Within BLYP, Fe2Mn [P-3m1] (remark: not the ground state) is found to have a density of states within about 0.4 eV of the Fermi level of 1.480 states/eV per atom, a spin polarisation near the Fermi level of -6.21 % and a largest spin moment on one atom of 0.840 μB.
Within GGA-PBE, CsKPt$_4$Se$_6$ [R3m, rhombohedral] is found to have a calculated band gap of 0.98 eV.
Within r²SCAN, BaZnF$_4$ (010) [Cmc2$_1$, orthorhombic] (thickness t = 21.8 Å) is found to have an electron affinity of 2.15 eV.
Within GGA-PBE, the (11-20) surface of NiCu [P-6m2] (7.4 Å film) (remark: doubtful: it includes the strain energy of another functional's geometry) is found to have a surface energy of 2.01 J/m².
The (110) surface of B2 CaCd [Pm-3m] (16.0 Å film) was studied in GGA-PBEsol, where its work function equals 3.24 eV.
Cd at the Na position in NaCu$_3$TiSe$_4$ [P-43m, cubic] (1/4 substitution) was studied in WC (remark: doubtful: it includes the strain energy of another functional's geometry), where its substitution energy equals 2.34 eV.
Within SevenNet-l3i5 (machine-learned potential), W$_3$Si$_4$Ge$_2$ [Fmm2, orthorhombic] is found to have a bulk modulus of 221 GPa.
A neutral F vacancy in NaAuF$_4$ [I4/mcm, tetragonal] (relative to the pure elements, supercell of 24 atoms) was studied in LDA (remark: doubtful: it includes the strain energy of another functional's geometry), where its defect formation energy equals 3.39 eV.